When monoclinic Hg3Pd7Ba2O14 (C2/m, No. 12) (-1.2% uniaxial strain along [001]) is calculated with DFT-PBE, the cell length a is 10.82 Å, the lattice parameter b is 6.491 Å, the unit-cell parameter c is 10.84 Å, the density is 8.047 g/cm³, the mean distance to the closest neighbouring atom is 2.091 Å and the shortest bond length from Hg to its first coordination sphere is 2.024 Å. We ran PBE+D3(BJ) on monoclinic Bi2Sb4Se2Te7 (Cm, No. 8) (+3% biaxial strain in the (100) plane) and found that its cell length a is 21.74 Å, its lattice parameter b is 4.383 Å, its unit-cell parameter c is 10.50 Å, its density is 6.659 g/cm³, its mean distance to the closest neighbouring atom is 2.974 Å and its shortest bond length from Sb to its first coordination sphere is 2.775 Å.